First-principles data

[r²SCAN] tin dioxide (space group P3121, trigonal): formation enthalpy = -1.45 eV/atom [expt.: SnO2 (tetragonal, P42/mnm): formation enthalpy = -580.7 kJ/mol (298 K)]
[MACE-MPA-0 (machine-learned potential)] RbTl3Ga4Se4Te4 (space group C222, orthorhombic): formation enthalpy = -0.56 eV/atom
[DFT-LDA] TaNbS2Se2 (space group C2/m, monoclinic), 2D sheet, 1 layer (remark: doubtful: it includes the strain energy of another functional's geometry): formation enthalpy = -0.95 eV/atom
[r²SCAN] In2AlSb3 (space group Pm, monoclinic): formation enthalpy = -0.24 eV/atom
[r²SCAN] Ba2RuSnO6 (space group Fm-3m, cubic) (remark: doubtful: it includes the strain energy of another functional's geometry): formation enthalpy = -2.18 eV/atom
[GGA-PBE] Co3Al (space group Pm-3m, cubic) (remark: doubtful: it includes the strain energy of another functional's geometry): formation enthalpy = -0.16 eV/atom
[SCAN] SrCaSn2O6 (space group I-42m, tetragonal) (remark: doubtful: it includes the strain energy of another functional's geometry): formation enthalpy = -2.52 eV/atom
[GGA-PBE] Au3Ag2Cu7 (space group P-4m2, tetragonal) (remark: doubtful: it includes the strain energy of another functional's geometry): formation enthalpy = 0.01 eV/atom